silicon vacancy close to the Si(111)/SiO$_2$ interface, 4.9 Å on the Si side of interface 1, site bonded to 4 Si atoms / TASK (remark: one site in one model; a nearby site is lower; a lower state of another sort isn't counted; the defect moves or rebonds away from this site; the same calculation in HSE06 missed its lab check) / U_eff = E(q+1) + E(q−1) − 2E(q) at q = -1 0.30 eV
O vacancy near the a-Al$_2$O$_3$/monolayer-MoS$_2$ interface, interface 1, depth 4.4 Å into a-Al$_2$O$_3$, 3 aluminum neighbors / r²SCAN+rVV10 (remark: one site in one model; includes a wider rearrangement of the stack; not converged with the cell's size; a lower structure may be missing; the same calculation in HSE06 missed its lab check) / U_eff = E(q+1) + E(q−1) − 2E(q) at q = +1 -0.27 eV
O vacancy near the interface of HfO$_2$/SiO$_2$ on the Si(110) substrate, in amorphous SiO$_2$, 1.2 Å from interface 1 with the upper Si(110) face, site coordinated by 2 Si / HSE06 hybrid DFT (remark: one site in one model; the defect moves or rebonds away from this site; a charge may be bound only by the small cell; this method missed its lab check) / U_eff = E(q+1) + E(q−1) − 2E(q) at q = -1 0.19 eV
near-interface H interstitial in Al$_2$O$_3$/Ge(001), 0.7 Å into the amorphous Al2O3 from interface 1, the upper (001) face of Ge against Al2O3, bonded to 1 O at charge +1, bonded to 1 O at charge -1 / TASK (remark: one site in one model; includes a wider rearrangement of the stack; the H stays a proton, with its electrons on the stack's own atoms; its depth differs with its charge; the same calculation in HSE06 missed its lab check) / U_eff = E(q+1) + E(q−1) − 2E(q) at q = 0 -3.20 eV
an interstitial O2 molecule in amorphous InGaZnO4 of low density (4.75 g/cm³), at a site beside a void where it rests at charge 0 as a triplet O2 molecule, with O bonded to Zn at 2.42 Å, and O bonded to no metal / HISS (remark: a learned potential made the glass; not checked against measurements, and a related check on crystals missed; one site in one model) / effective correlation energy U_eff 0.29 eV
vacant O site near the interface of orthorhombic-phase HfO$_2$(100) on amorphous SiO$_2$, interface 1, depth 5.7 Å into a-SiO$_2$, 2 silicon neighbors / HISS (remark: one site in one model; includes a wider rearrangement of the stack; the same calculation in HSE06 missed its lab check) / U_eff = E(q+1) + E(q−1) − 2E(q) at q = +1 -1.25 eV
V_N near the Al$_2$SiO$_5$/GaN(0001) interface, 1.5-Å depth in GaN relative to interface 1, (0001) (Ga-polar) GaN face adjoining Al$_2$SiO$_5$, bonded to 4 Ga atoms / HSE06 hybrid DFT (remark: one site in one model; the defect moves or rebonds away from this site; this method missed its lab check) / U_eff = E(q+1) + E(q−1) − 2E(q) at q = 0 -0.68 eV
silicon vacancy close to the Si(001)/Si$_3$N$_4$ interface, 9.3 Å on the Si side of interface 1, site bonded to 4 Si atoms / HSE06 hybrid DFT (remark: one site in one model; a nearby site is lower; a lower state of another sort isn't counted; the defect moves or rebonds away from this site; this method missed its lab check) / U_eff = E(q+1) + E(q−1) − 2E(q) at q = 0 0.32 eV
a Si vacancy near the interface of Hf0.5Zr0.5O2/SiO2 on Si(001), 7.2 Å into the Si from interface 1, the upper (001) face of Si against SiO2, at a site bonded to 4 Si / HSE06 hybrid DFT (remark: one site in one model; a nearby site is lower; a lower state of another sort isn't counted; this method missed its lab check) / U_eff = E(q+1) + E(q−1) − 2E(q) at q = +1 0.36 eV
regular Ge-Ge bond near the nitrided GeO$_2$/Ge(001) interface, 0.1 Å from interface 2 in a-GeO$_2$, coordinated by 3 Ge and 1 O / HSE06 hybrid DFT (remark: one site in one model; not converged with the cell's size; this method missed its lab check) / U_eff = E(q+1) + E(q−1) − 2E(q) at q = -1 -1.53 eV
an O vacancy near the interface of amorphous Y2O3 on amorphous SiO2, 2.7 Å into the amorphous Y2O3 from interface 1, at a site bonded to 4 Y / r2SCAN meta-GGA (remark: one site in one model; not converged with the cell's size; the same calculation in HSE06 missed its lab check) / U_eff = E(q+1) + E(q−1) − 2E(q) at q = -1 0.68 eV
interstitial O atom close to the interface between SiO$_2$ and 4H-SiC(11$\bar{2}$0), on the amorphous SiO$_2$ side of interface 1 at 3.5 Å, 1 O + 1 Si neighbours in the +1 state and 2 Si in the -2 state / HSE06 hybrid DFT (remark: one site in one model; the defect moves or rebonds away from this site; not converged with the cell's size; this method missed its lab check) / U_eff = E(q+1) + E(q−1) − 2E(q) at q = 0 2.71 eV
interstitial C atom close to the interface between Al$_2$O$_3$ and 4H-SiC(0001), 2.8 Å into the amorphous Al2O3 from interface 1, the Si face, (0001), of 4H-SiC against Al2O3, bonded to 1 Al + 2 O at charge +2, bonded to 2 Al + 1 H + 1 O at charge -2 / TASK (remark: one site in one model; its rebonding leaves an atom further out short of a bond; the defect moves or rebonds away from this site; its depth differs with its charge; the same calculation in HSE06 missed its lab check) / U_eff = E(q+1) + E(q−1) − 2E(q) at q = +1 -0.19 eV
an O vacancy near the interface of SiO2 on relaxed Si0.5Ge0.5(001), 0.0 Å into the amorphous SiO2 from interface 1, at a site bonded to 2 Si / HSE06 hybrid DFT (remark: one site in one model; this method missed its lab check) / U_eff = E(q+1) + E(q−1) − 2E(q) at q = -1 -2.20 eV
an As vacancy near the interface of HfO2 on Ga-terminated GaAs(001), 7.6 Å into the GaAs from interface 1, the upper cation-terminated (001) face of GaAs against HfO2, at a site bonded to 4 Ga / r2SCAN meta-GGA (remark: one site in one model; the defect moves or rebonds away from this site; includes a wider rearrangement of the stack; the same calculation in HSE06 missed its lab check) / U_eff = E(q+1) + E(q−1) − 2E(q) at q = -2 -0.43 eV
Zn_Hf near the a-HfO$_2$/a-InGa$_3$Zn$_2$O$_8$ interface, interface 2, depth 5.6 Å into a-HfO$_2$, 7 oxygen neighbors / r2SCAN meta-GGA (remark: one site in one model; includes a wider rearrangement of the stack; involves a charge at which the stack's own anions bond to each other; not converged with the cell's size; the same calculation in HSE06 missed its lab check) / U_eff = E(q+1) + E(q−1) − 2E(q) at q = +1 -0.28 eV / U_eff = E(q+1) + E(q−1) − 2E(q) at q = 0 0.58 eV / U_eff = E(q+1) + E(q−1) − 2E(q) at q = -1 -0.01 eV
an O vacancy near the interface of orthorhombic Hf0.5Zr0.5O2(100) on amorphous Al2O3, 1.9 Å into the amorphous Al2O3 from interface 2, at a site bonded to 3 Al / HISS (remark: one site in one model; not converged with the cell's size; a lower structure may be missing; the same calculation in HSE06 missed its lab check) / U_eff = E(q+1) + E(q−1) − 2E(q) at q = +1 -1.62 eV
vacancy on the Ga site near the interface of SiO$_2$ on both polar surfaces of Al$_{0.25}$Ga$_{0.75}$N, 5.8 Å into the Al$_{0.25}$Ga$_{0.75}$N from interface 1, the metal face, (0001), of Al$_{0.25}$Ga$_{0.75}$N against SiO$_2$, site bonded to 4 N / HSE06 hybrid DFT (remark: one site in one model; a broken-symmetry spin state; this method missed its lab check) / U_eff = E(q+1) + E(q−1) − 2E(q) at q = 0 0.62 eV
phosphorus vacancy in the vicinity of the interface between a pseudomorphic In$_{0.5}$Ga$_{0.5}$P layer and GaAs(001), in the In$_{0.5}$Ga$_{0.5}$P, 0.7 Å away from interface 1, site bonded to 3 gallium and 1 indium atoms / r2SCAN meta-GGA (remark: one site in one model; not converged with the cell's size; the same calculation in HSE06 missed its lab check) / U_eff = E(q+1) + E(q−1) − 2E(q) at q = 0 0.11 eV / U_eff = E(q+1) + E(q−1) − 2E(q) at q = -1 0.51 eV
H interstitial near the amorphous Al$_2$O$_3$/bixbyite In$_2$O$_3$(001) interface, 0.9 Å into the bixbyite In2O3 from interface 1, bonded to 1 O at charge +1, bonded to 1 Al + 1 In at charge -1 / HISS (remark: one site in one model; includes a wider rearrangement of the stack; its depth differs with its charge; the same calculation in HSE06 missed its lab check) / U_eff = E(q+1) + E(q−1) − 2E(q) at q = 0 -4.99 eV
oxygen vacancy near the interface between Al$_2$O$_3$ and In-terminated InAs(001), 3.2 Å into the amorphous Al2O3 from interface 2, the lower cation-terminated (001) face of InAs against Al2O3, at a site bonded to 3 Al / HSE06 hybrid DFT (remark: one site in one model; includes a wider rearrangement of the stack; a nearby site is lower; a lower state of another sort isn't counted; a lower structure may be missing; this method missed its lab check) / U_eff = E(q+1) + E(q−1) − 2E(q) at q = +1 -2.81 eV
near-interface H interstitial in HfO$_2$/Si(001), 0.8 Å into the amorphous HfO2 from interface 2, the lower (001) face of Si against HfO2, bonded to 1 O at charge +1, bonded to 2 Hf at charge -1 / HISS (remark: one site in one model; its rebonding leaves an atom further out short of a bond; its depth differs with its charge; the same calculation in HSE06 missed its lab check) / U_eff = E(q+1) + E(q−1) − 2E(q) at q = 0 -2.53 eV
N on O's site near the interface of Al2O3 on GaN(0001), 1.8 Å into the amorphous Al2O3 from interface 2, the N face, (000-1), of GaN against Al2O3, at a site bonded to 3 Al / HSE06 hybrid DFT (remark: one site in one model; a lower electronic state wasn't relaxed; includes a wider rearrangement of the stack; this method missed its lab check) / U_eff = E(q+1) + E(q−1) − 2E(q) at q = +2 0.97 eV
interstitial chlorine near the interface between amorphous HfO$_2$ and the underlying amorphous In$_3$GaZn$_2$O$_8$, 0.3 Å from interface 2 on the a-In$_3$GaZn$_2$O$_8$ side, q = +1: 1 O + 1 Zn neighbours, q = -1: 2 Hf + 1 Zn neighbours / r2SCAN meta-GGA (remark: one site in one model; includes a wider rearrangement of the stack; the defect moves or rebonds away from this site; not converged with the cell's size; the same calculation in HSE06 missed its lab check) / U_eff = E(q+1) + E(q−1) − 2E(q) at q = 0 -0.87 eV